Calculated properties

Ni7Pd2Fe2Mn (P4mm), +1% biaxial strain in the (001) plane | GGA-PBEsol | density of states within about 0.4 eV of the Fermi energy 0.814 states/eV per atom | degree of spin polarisation around E_F -42.02 % | largest on-site spin moment 3.473 Bohr magnetons | elastic strain energy 1.705 meV/atom | mean in-plane stress (negative in compression) 2.313 GPa
Al3RuTi2 (I-4m2), +2.4% biaxial strain in the (001) plane | DFT-LDA | density of states within about 0.4 eV of the Fermi energy 0.584 states/eV per atom
W3TaS2Se6 (P3m1) | rev-vdW-DF2 | density of states within about 0.4 eV of the Fermi energy 0.196 states/eV per atom
NbV2TiO8 (Immm) | GGA-PBE | density of states within about 0.4 eV of the Fermi energy 0.459 states/eV per atom | degree of spin polarisation around E_F 89.12 % | largest on-site spin moment 1.165 Bohr magnetons
SnBaN3 (Pm-3m) | vdW-DF2 | density of states within about 0.4 eV of the Fermi energy 1.112 states/eV per atom
Ga6N5P (P3m1), +3% biaxial strain in the (0001) plane, other dimensions held | GGA-PBEsol | density of states within about 0.4 eV of the Fermi energy 0.043 states/eV per atom | elastic strain energy 24.51 meV/atom | mean in-plane stress (negative in compression) 9.804 GPa
In10GaSn (C2), +1.2% biaxial strain in the (001) plane | GGA-PBE | density of states within about 0.4 eV of the Fermi energy 0.484 states/eV per atom | mean in-plane stress (negative in compression) 0.183 GPa
Al4Ni3Ag3La2 (Amm2) | vdW-DF-C09 | density of states within about 0.4 eV of the Fermi energy 0.644 states/eV per atom
TiMo3Fe8 (P3m1), -0.5% uniaxial strain along [0001] | GGA-PBE | density of states within about 0.4 eV of the Fermi energy 1.383 states/eV per atom
Zn7CuO8 (Amm2) | GGA-PBEsol (remark: doubtful) | density of states within about 0.4 eV of the Fermi energy 0.204 states/eV per atom | degree of spin polarisation around E_F -57.83 %
PdPt7GeSi7 (Pm) | r²SCAN | density of states within about 0.4 eV of the Fermi energy 0.236 states/eV per atom
Ta4Nb4As3P5 (Pm), +1.6% uniaxial strain along [100], other dimensions held | r2SCAN+rVV10 | density of states within about 0.4 eV of the Fermi energy 0.208 states/eV per atom
Co6TiGe6 (P6/mmm), +1% biaxial strain in the (11-20) plane | GGA-PBE | density of states within about 0.4 eV of the Fermi energy 0.883 states/eV per atom | elastic strain energy 3.234 meV/atom | mean in-plane stress (negative in compression) 3.437 GPa
AlNb4C3 (P6_3/mmc) | DFT-LDA | density of states within about 0.4 eV of the Fermi energy 0.291 states/eV per atom
B2 NiMn (Pm-3m) | DFT-LDA (remark: not the ground state) | density of states within about 0.4 eV of the Fermi energy 0.952 states/eV per atom | largest on-site spin moment 3.182 Bohr magnetons
Ti5Nb2NiSi8 (Pm), +2% biaxial strain in the (001) plane, other dimensions held | GGA-PBEsol | density of states within about 0.4 eV of the Fermi energy 0.508 states/eV per atom | elastic strain energy 12.79 meV/atom | mean in-plane stress (negative in compression) 6.858 GPa
TaNbC2 (P3m1) | GGA-PBEsol | density of states within about 0.4 eV of the Fermi energy 0.326 states/eV per atom | energy relative to the P-3m1 phase -1.74 meV/atom
Ge3Si3C (Cm), +1% uniaxial strain along [001] | GGA-PBEsol | density of states within about 0.4 eV of the Fermi energy 0.080 states/eV per atom
AlZr2Ti (R-3m), -1.6% uniaxial strain along [11-20] | GGA-PBE | density of states within about 0.4 eV of the Fermi energy 1.013 states/eV per atom | largest on-site spin moment 1.212 Bohr magnetons | elastic strain energy 0.708 meV/atom | uniaxial stress σ (positive in tension) -0.633 GPa
NiCo2Mn3Si6 (Cmmm) | GGA-PBEsol | density of states within about 0.4 eV of the Fermi energy 0.663 states/eV per atom | degree of spin polarisation around E_F 25.98 % | largest on-site spin moment 1.230 Bohr magnetons
Mn3VO8 (R-3m), +0.75% uniaxial strain along [11-20] | PBE+D3(BJ) | density of states within about 0.4 eV of the Fermi energy 0.307 states/eV per atom | largest on-site spin moment 2.893 Bohr magnetons | elastic strain energy 0.475 meV/atom | uniaxial stress σ (positive in tension) 2.196 GPa
Re2ZrHfSi2 (Amm2), -2.25% uniaxial strain along [100], other dimensions held | GGA-PBEsol | density of states within about 0.4 eV of the Fermi energy 0.249 states/eV per atom
NbTiC2 (Fd-3m) | MS2 | density of states within about 0.4 eV of the Fermi energy 0.309 states/eV per atom
TaHfSi2 (Pmm2), at 2.5 GPa | r2SCAN+SOC | density of states within about 0.4 eV of the Fermi energy 0.417 states/eV per atom